Calculated properties

a mean-field microkinetic model on rev-vdW-DF2 (worse than guessing on published processes) gives thermal ALD of TiSi2 on Si-terminated C49-TiSi2(021) (axes a < c < b) from Ti(N(CH3)2)2Cl2, then SiH4, then H2 (doses: 10 Pa for 2 s then 100 Pa for 10 s then 100 Pa for 10 s, with 5 s purges) (remark: this model missed its lab check; growth from the precursor alone may be false; the model has no sink for the precursor's carbon, so any that stays limits growth; some by-products' volatility is assumed; no growth of TiSi2, with solid Si3N4 favoured; that may be false, as this functional puts deposition too far uphill) a net growth per cycle (GPC) of Si at 100 °C of 0.00 atoms/nm², a net growth per cycle (GPC) of Ti at 100 °C of 0.00 atoms/nm², a net growth per cycle (GPC) of Si at 200 °C of 0.00 atoms/nm² and a net growth per cycle (GPC) of Ti at 200 °C of 0.00 atoms/nm².
a mean-field microkinetic model on rev-vdW-DF2 (worse than guessing on published processes) gives thermal ALD of Ti5Si3 on Si/Ti-terminated Ti5Si3(0001) from Ti(CH3)2Cp2, then SiH3CH3 (doses: 10 Pa for 2 s then 100 Pa for 10 s, with 5 s purges) (remark: this model missed its lab check; the model has no sink for the precursor's carbon, so any that stays limits growth; saturation is unsure, as dense layers rebuild the surface; no growth of Ti5Si3, with solid TiC favoured; that may be false, as this functional puts deposition too far uphill) a net growth per cycle (GPC) of Si at 100 °C of 0.00 atoms/nm², a net growth per cycle (GPC) of Ti at 100 °C of 0.00 atoms/nm², a net growth per cycle (GPC) of Si at 200 °C of 0.00 atoms/nm² and a net growth per cycle (GPC) of Ti at 200 °C of 0.00 atoms/nm².